As vacancy decorated with 2 F near the interface of Al2O3 on an Ga-terminated GaAs(001) substrate, distance into GaAs from interface 1: 1.7 Å (upper cation-terminated (001) face of GaAs, Al2O3 overlayer)
functional: r2SCAN
remark: one site in one model; the defect moves or rebonds away from this site; includes a wider rearrangement of the stack; not checked against measurements
total detachment energy of 2 F to free atoms at unchanged charge state 0: 10.05 eV

a regular Si-Si bond with added 2 F near the interface of SiO2 on Si0.5Ge0.5(001) strained to Si, 1.6 Å into the Si0.5Ge0.5 from interface 1
functional: HSE06
remark: one site in one model; its depth differs with its charge; not checked against measurements
total detachment energy of 2 F to free atoms at unchanged charge state 0: 9.26 eV
energy to remove 2 F atoms to the free-atom limit, Fermi level at the top of the Si0.5Ge0.5 valence band: 9.26 eV
dissociation energy into 2 free F atoms, Fermi level at midgap of Si0.5Ge0.5: 9.26 eV
E_b(2 F), free-atom reference, positive if bound, E_F at E_C(Si0.5Ge0.5): 9.26 eV

an O vacancy with added 2 F near the interface of amorphous ZrO2 on amorphous SiO2, 0.3 Å into the amorphous ZrO2 from interface 1
functional: r2SCAN
remark: one site in one model; not checked against measurements
total detachment energy of 2 F to free atoms at unchanged charge state 0: 11.46 eV
energy released on binding 2 free F atoms, for E_F = E_CBM of amorphous ZrO2: 11.46 eV

an O vacancy with added 2 F near the interface of Al2O3 on As-terminated In0.5Ga0.5As(001), 1.0 Å into the amorphous Al2O3 from interface 1, the upper As-terminated (001) face of In0.5Ga0.5As against Al2O3
functional: HSE06
remark: one site in one model; includes a wider rearrangement of the stack; not checked against measurements
total detachment energy of 2 F to free atoms at unchanged charge state 0: 10.85 eV
energy to remove 2 F atoms to the free-atom limit, Fermi level at the top of the In0.5Ga0.5As valence band: 10.85 eV
dissociation energy into 2 free F atoms, Fermi level at midgap of In0.5Ga0.5As: 10.85 eV
E_b(2 F), free-atom reference, positive if bound, E_F at E_C(In0.5Ga0.5As): 10.85 eV

O vacancy with added 2 F near the interface of SiO2 on Si0.75Ge0.25(110) strained to Si, a-SiO2 side of interface 1, d = 0.3 Å
functional: HISS
remark: one site in one model; not checked against measurements
total detachment energy of 2 F to free atoms at unchanged charge state 0: 9.89 eV
energy to remove 2 F atoms to the free-atom limit, Fermi level at the top of the Si0.75Ge0.25 valence band: 9.89 eV
dissociation energy into 2 free F atoms, Fermi level at midgap of Si0.75Ge0.25: 9.89 eV
E_b(2 F), free-atom reference, positive if bound, E_F at E_C(Si0.75Ge0.25): 9.89 eV

an S vacancy with added 2 F near the interface of amorphous HfO2 on monolayer WS2, 1.5 Å into the monolayer WS2 from interface 1
functional: HISS
remark: one site in one model; includes a wider rearrangement of the stack; not checked against measurements
total detachment energy of 2 F to free atoms at unchanged charge state 0: 7.03 eV
total detachment energy of 2 F to free atoms at unchanged charge state -1: 7.15 eV
total detachment energy of 2 F to free atoms at unchanged charge state -2: 7.30 eV
binding energy (positive if bound) relative to 2 free F atoms (Fermi level at the VBM of monolayer WS2): 7.91 eV
binding energy (positive if bound) relative to 2 free F atoms (Fermi level at mid-gap of monolayer WS2): 7.03 eV
binding energy (positive if bound) relative to 2 free F atoms (Fermi level at the CBM of monolayer WS2): 7.19 eV

V_O carrying 2 extra F atoms near the SiO2 interface with the polar faces of Al0.25Ga0.75N, 1.0 Å on the a-SiO2 side of interface 1, Al0.25Ga0.75N(0001) metal face
functional: HSE06
remark: one site in one model; not checked against measurements
total detachment energy of 2 F to free atoms at unchanged charge state +1: 8.82 eV
total detachment energy of 2 F to free atoms at unchanged charge state 0: 11.39 eV
E_b(2 F), free-atom reference, positive if bound, E_F at E_C(Al0.25Ga0.75N): 11.39 eV